First-principles data

Task: estimate the PBEsol result for the (012) orthorhombic Ir2Si surface [No. 62].
Answer: surface energy 2.42 J/m2

Task: estimate the r2SCAN result for KLaO2 [R-3m].
Answer: donor level depth E_C − E_D (hydrogenic model) 80.76 meV, effective Bohr radius of a hydrogenic donor 5.5 angstrom and ε_static (point-charge screening) 17.0

Q: What does r2SCAN give for tetragonal BaLa2ZnS5 [No. 140]?
A: The r2SCAN-calculated ε_inf is 6.25.

Q: What does the study of a defect in HSE06 (with r2SCAN's lattice and size correction) give for C in an interstitial position in triclinic Sc4Ti3O12 [No. 2]?
A: The E_C − E_D (HSE06) is 0.78 eV and the deepest defect transition level measured from the nearer of the VBM and CBM (HSE06) is 1.37 eV.

Task: estimate the r2SCAN+rVV10 result for the (110) surface of Sc5GeTe4 [I4/m].
Answer: WF 3.33 eV

Q: What does r2SCAN give for hexagonal TbPdIn [No. 189]?
A: The B_0 is 96 GPa.

Task: estimate the r2SCAN+U result for a neutral vacant vanadium site in triclinic Ba2V2O7 (barium divanadate) [No. 2].
Answer: change in net magnetic moment per vacancy 1 μ_B

Q: What does r2SCAN give for the (111) orthorhombic V5GeSi2 surface [No. 69]?
A: The adsorption energy of intact H2 (r²SCAN) is -0.58 eV.